1. elementary step PF3* + * → PF2* + F* on NiAl(100) with Al termination: optB88-vdW//rev-vdW-DF2 (remark: the same calculation in rev-vdW-DF2 missed its lab check; further bonds break past the saddle) activation energy from the adsorbed reactant 0.06 eV, apparent activation energy relative to the gas-phase reactant -2.36 eV
2. the reaction SiCl2OCH(CH3)2* → CH3CH(CH3)O* + SiCl2* on Si/Ti-terminated Ti5Si3(0001): optB88-vdW//rev-vdW-DF2 (remark: the same calculation in rev-vdW-DF2 missed its lab check; the program warned about an electronic state; the barrier may be too low, as DFT didn't follow the whole path) activation energy from the adsorbed reactant 0.91 eV